Simulation summary

Within GGA-PBEsol, SnLu$_2$C MAX phase is found to have a V/N of 19.9 Å³ per atom.